DFT results

r2SCAN meta-GGA gives SrCaLu₂O₅ [Cmcm] a net magnetic moment of 0.00 μB/atom.

r2SCAN meta-GGA predicts that SrMo₂O₄ [P4/mmm] (ISPIN = 1) has a volume of 12.2 Å³/atom.